- underdense amorphous InGaZnO4 of density 4.75 g/cm³, O atom (bonded to 3 In; 2.94 Å from the defect) at an O vacancy holding two H (charge 0; as two H on metals; the missing O was bonded to 2 In, 1 Ga and 1 Zn; nearest metals In at 2.0 Å, Ga at 2.3 Å, In at 2.5 Å, Zn at 2.5 Å and Zn at 3.4 Å): DFT-r2SCAN (remark: not checked against measurements; a learned potential made the glass; with the core hole its sign may differ) initial-state O 1s core-level shift (CLS) from the mean O binding energy in the defect-free film -0.56 eV, O 1s binding energy shift in the initial-state approximation, relative to the same atom without the defect 0.00 eV